With DFT-HSE06, we obtain for ZnPt2Ba2 (R-3m) a lowest Γ-point phonon frequency excluding acoustic modes (imaginary reported as negative) of 47.17 cm^-1.
Calculations on ordered Ba2Si0.5Ge0.5S2Se2 (Pm) with DFT-PBEsol yield a lowest Γ-point phonon frequency excluding acoustic modes (imaginary reported as negative) of 47.69 cm^-1, a mean high-frequency relative permittivity of 5.641 and an orientationally averaged refractive index in the long-wavelength limit of 2.375.